DFT results

TaRu3 (Pnma) by r2SCAN meta-GGA -> mean Bader basin volume (Ta) 12.8 Å³, mean Bader basin volume (Ru) 15.2 Å³
La2SbTe (R-3m) by r2SCAN+rVV10 -> states at the Fermi level 0.45 per eV per atom
Nb4SnC2As (P-6m2), 119Sn Mössbauer resonance by r2SCAN meta-GGA -> isomer shift against CaSnO3 or SnO2 (Sn) 1.99 mm/s, quadrupole splitting (Sn) 2.19 mm/s, field gradient Vzz (Sn) -26.4 ×10²¹ V/m², field gradient's asymmetry (Sn) 0.00
Sc3Au4In (P4/mmm) by r2SCAN meta-GGA -> wavelength (dip in reflectance) 460 nm, reflectance (dip in reflectance) 39 %
MgRhGe (Pnma) by r2SCAN meta-GGA -> states at the Fermi level 0.38 per eV per atom
La4Cu2N (I4/mmm) by r2SCAN meta-GGA -> mean Bader basin volume (La) 26.3 Å³, mean Bader basin volume (Cu) 31.6 Å³, mean Bader basin volume (N) 14.7 Å³
K2SnS3 (P-1) by r2SCAN+rVV10 -> band centre from the valence band top (filled shells, S 3p) -1.23 eV
AgSb6Te10 (R-3m) by r2SCAN+rVV10 -> absorption of a small sphere in water (400 to 700 nm) 7.0 μm²/μm³, absorption of a small sphere in water (700 to 1350 nm) 1.8 μm²/μm³
C45H27EuO6 (P1) by r2SCAN+rVV10 -> states at the Fermi level per eV per atom of its element (Eu 5d) 0.025, states at the Fermi level per eV per atom of its element (Eu 4f) 4.05, states at the Fermi level per eV per atom of its element (H 1s) 0.00, states at the Fermi level per eV per atom of its element (C 2p) 0.13, states at the Fermi level per eV per atom of its element (O 2p) 0.078
W3Se2S4 (P3m1) by r2SCAN+rVV10 -> distance to the next valence band 0.15 eV
Cu2VSe4 (P-42m) by r2SCAN+rVV10 -> bulk modulus 27 GPa
LiSr3As2H (Pnma) by r2SCAN meta-GGA -> gap slope with pressure -4.7 meV/GPa, computed gap slope with log volume 0.19 eV, computed least direct gap slope with log volume -0.14 eV, hydrostatic bulk modulus 41.3 GPa
Tl2FeCrF6 (I4/mmm) by r2SCAN+U -> formation energy -2.37 eV per atom
YSc12In3 (P4/mmm) by r2SCAN meta-GGA -> states at the Fermi level per eV per atom of its element (Y 4d) 1.02, states at the Fermi level per eV per atom of its element (Sc 3d) 0.74, states at the Fermi level per eV per atom of its element (In 5s) 0.008, states at the Fermi level per eV per atom of its element (In 5p) 0.25
Sr2NF (R-3m) by r2SCAN+SOC -> valence spin splitting 0.00 meV, valence spin splitting coefficient α 0.00 eV Å, conduction spin splitting 0.00 meV, conduction spin splitting coefficient α 0.00 eV Å
GeTaTe4 (Cmc2_1) by r2SCAN+rVV10 -> mean Bader basin volume (Ge) 18.2 Å³, mean Bader basin volume (Ta) 15.2 Å³, mean Bader basin volume (Te) 34.1 Å³